First-principles data

| Crystal | Case | Method | Remark | Log10 of the rate constant of the reaction from the adsorbed state in s⁻¹ (250 °C) |
|---|---|---|---|---|
| β-Si3N4(0001) with 6.0 OH and 6.0 NH per nm², carrying the product of O-H* + Ru(cymene)(chd) → O-Ru(cymene)(chd·H)* | reaction Ru(cymene)(chd·H)* + H2 → Ru(chd·H)(H2)* + cymene, 1.50 nm² cell, gas at 10 Pa | transition-state theory on optB88-vdW//r2SCAN+rVV10 | not checked against measurements; a lower path may exist; from a constrained structure, not a true saddle; the slab has a lower form; with estimated vibrations | -1.1 |
| Si(100)-(2×1), with one NH2 and one H on each dimer, and every NH2 on the same side of the row | reaction Si-H* + Hf(NEtMe)4 → Si-Hf(NEtMe)3* + HNEtMe (Hf(NEtMe)4 = tetrakis(ethylmethylamido)hafnium), 1.18 nm² cell, gas at 10 Pa | transition-state theory on ωB97M-V//r2SCAN+rVV10 | r2SCAN+rVV10 missed its lab check on sticking probabilities; a lower path may exist; crowded by its periodic images; with estimated vibrations | -0.4 |
| clean Cu(111) | reaction [C8H17O3P]H* + Ru(EtCp)2 → [C8H17O3P]Ru(EtCp)* + EtCpH (Ru(EtCp)2 = bis(ethylcyclopentadienyl)ruthenium) at a full inhibitor layer of octylphosphonic acid (bound by OctPO3H2 → PC8H18O3* + ½ H2; 5.4 per nm²), less one molecule per cell,, 1.48 nm² cell, gas at 10 Pa | transition-state theory on rev-vdW-DF2//r2SCAN+rVV10 | not checked against measurements; from a constrained structure, not a true saddle; the reference layer relaxed to a lower form; with estimated vibrations | -57.4 |
| hydroxylated monoclinic HfO2(-111) slab with a terminal OH density of 2.3 nm⁻² and a bridging OH density of 2.3 nm⁻² | reaction O-H* + Ru(tmm)(CO)3 → O-Ru(CO)3(tmm·H)* (Ru(tmm)(CO)3 = tricarbonyl(trimethylenemethane)ruthenium), 1.31 nm² cell, gas at 10 Pa | transition-state theory on HSE06-D3(BJ)//r2SCAN+rVV10 | r2SCAN+rVV10 missed its lab check on sticking probabilities; a lower path may exist; the adsorbed and transition states count from slightly different forms of the surface; the reference surface relaxed to a lower form; the surface rearranged as it relaxed; with estimated vibrations | -1.1 |